{"compound": "La2GeI2", "space_group": "R-3m", "method": "HSE06 + spin-orbit coupling", "ni(300 K) [cm^-3]": 4.3e+14, "ni(600 K) [cm^-3]": 5.3e+17, "ni(900 K) [cm^-3]": 7.7e+18}
{"compound": "AgCu2PS4", "space_group": "I-42m, #121", "method": "r2SCAN meta-GGA", "volume [Å^3/atom]": 18}
{"compound": "YIrGe2", "space_group": "Immm", "system": "electrons", "method": "r2SCAN + spin-orbit coupling", "remark": "The undoped crystal's own electrons and holes change the coefficient by 10 μV/K or more up to 10²⁰ per cm³ at 300 K, up to 10²¹ at 600 K and up to 10²¹ at 900 K, and the second set's often at heavier doping and lower temperature too. Those values hang on the overlap, and on giving electrons and holes the same relaxation time. HSE06 gives these bands no gap", "Seebeck coefficient at 600 K and a carrier concentration of 1e+18 cm⁻³ [μV K⁻¹]": -10, "Seebeck coefficient at 600 K and a carrier concentration of 1e+19 cm⁻³ [μV K⁻¹]": -10, "Seebeck coefficient at 600 K and a carrier concentration of 1e+20 cm⁻³ [μV K⁻¹]": -9, "Seebeck coefficient at 600 K and a carrier concentration of 1e+21 cm⁻³ [μV K⁻¹]": -8}
{"compound": "BeCdSi2P4", "space_group": "I-4", "method": "HSE06 hybrid DFT", "high-frequency dielectric constant": 8.85, "refractive index": 2.97, "n_max − n_min": 0.025, "sub-bandgap reflectance": 0.247, "optical polarizability [Å³ per formula unit]": 26.1}
{"compound": "Ga2GeS", "space_group": "I-42d, #122", "method": "r2SCAN meta-GGA", "Fröhlich α (electrons)": 0.141, "conduction-band polaron binding energy [meV]": 5.1, "e⁻ polaron eff. mass [m_e]": 0.089, "effective LO phonon energy ħω_LO [meV]": 36}
{"compound": "Ba2(C3O3N3)(OCN)", "space_group": "P-1, #2", "system": "CB electrons", "method": "HSE06 + spin-orbit coupling", "Seebeck coefficient at 900 K and a carrier concentration of 1e+18 cm⁻³ [μV K⁻¹]": -712, "Seebeck coefficient at 900 K and a carrier concentration of 1e+19 cm⁻³ [μV K⁻¹]": -514, "Seebeck coefficient at 900 K and a carrier concentration of 1e+20 cm⁻³ [μV K⁻¹]": -315, "Seebeck coefficient at 900 K and a carrier concentration of 1e+21 cm⁻³ [μV K⁻¹]": -117}
{"compound": "RbGdTe4", "space_group": "P4/nbm, #125", "method": "r2SCAN+rVV10", "remark": "without LO-TO splitting", "ω_max(Γ) [cm⁻¹]": 181}
{"compound": "In6S7 (hexaindium heptasulfide)", "space_group": "P21/m, #11", "system": "for T = 300 K", "method": "r2SCAN meta-GGA", "κ_lat (a axis) [W/m-K]": 0.56, "κph ∥ b [W/m-K]": 1.0, "κL along c [W/m-K]": 0.44}
{"compound": "LaBiCu2O2S2", "space_group": "P4mm", "method": "r2SCAN meta-GGA", "phonon free energy at 50 K [meV/atom]": 36, "phonon free energy at 100 K [meV/atom]": 32, "phonon free energy at 200 K [meV/atom]": 12, "phonon free energy at 298 K [meV/atom]": -18, "phonon free energy at 600 K [meV/atom]": -151, "phonon free energy at 1000 K [meV/atom]": -385}
{"compound": "BiCuS", "space_group": "P1, #1", "system": "for T = 300 K", "method": "r2SCAN meta-GGA", "phonon frequency below which 50% of the heat is carried for a grain size of 100 nm [cm⁻¹]": 42, "phonon frequency below which 90% of the heat is carried for a grain size of 100 nm [cm⁻¹]": 149}
{"compound": "TmAgSn", "space_group": "P63mc", "system": "holes", "method": "r2SCAN + spin-orbit coupling", "remark": "The undoped crystal's own electrons and holes change the coefficient by 10 μV/K or more up to 10²⁰ per cm³ at 300 K, up to 10²¹ at 600 K and up to 10²¹ at 900 K, and the second set's often at heavier doping and lower temperature too. Those values, of which some even have their sign reversed, hang on the overlap, and on giving electrons and holes the same relaxation time. r2SCAN can close a real gap. In the DFT code and without spin-orbit coupling, HSE06 gives these bands no gap", "peak thermoelectric power factor per relaxation time at 300 K [×10¹⁰ W/(m K² s)]": 0.18, "peak thermoelectric power factor per relaxation time at 600 K [×10¹⁰ W/(m K² s)]": 0.43, "peak thermoelectric power factor per relaxation time at 900 K [×10¹⁰ W/(m K² s)]": 0.83}
{"compound": "InGa7N8", "space_group": "Cm", "system": "holes", "method": "HSE06 + spin-orbit coupling", "Seebeck coefficient at 300 K and a carrier concentration of 1e+18 cm⁻³ [μV K⁻¹]": 611, "Seebeck coefficient at 300 K and a carrier concentration of 1e+19 cm⁻³ [μV K⁻¹]": 414, "Seebeck coefficient at 300 K and a carrier concentration of 1e+20 cm⁻³ [μV K⁻¹]": 225, "Seebeck coefficient at 300 K and a carrier concentration of 1e+21 cm⁻³ [μV K⁻¹]": 83}
{"compound": "InCrTeO6", "space_group": "P-31c, #163", "method": "r2SCAN+U and HSE06", "static relative permittivity": 11}
{"compound": "LaPtGe", "space_group": "I41md, #109", "method": "r2SCAN meta-GGA", "resistivity temperature coefficient α at 300 K [% per K]": 0.34, "ρ(77 K) [μΩ·cm]": 26, "8 nm wire resistivity at 300 K along the best of three axes [μΩ·cm]": 130, "current-weighted electron mean free path at 300 K [nm]": 2.2, "Drude scattering time τ at 300 K [fs]": 4.5, "electron thermal conductivity ke at 300 K (WF law) [W/m-K]": 6.1}
{"compound": "SnSb2Se5", "space_group": "P1, #1", "method": "r2SCAN and r2SCAN+rVV10", "remark": "signs depend on the cell's orientation", "linear electro-optic coefficient r31 [pm/V]": 1.16, "linear electro-optic coefficient r13 [pm/V]": 1.09, "linear electro-optic coefficient r12 [pm/V]": -0.84, "linear electro-optic coefficient r62 [pm/V]": -0.77, "linear electro-optic coefficient r61 [pm/V]": 0.21, "linear electro-optic coefficient r22 [pm/V]": 0.02}
{"compound": "Ba3ZrTi2O9", "space_group": "P-3m1", "method": "r2SCAN meta-GGA", "minimum Ti–O interatomic distance [Å]": 1.98, "minimum Zr–O interatomic distance [Å]": 2.10, "minimum Ba–O interatomic distance [Å]": 2.84}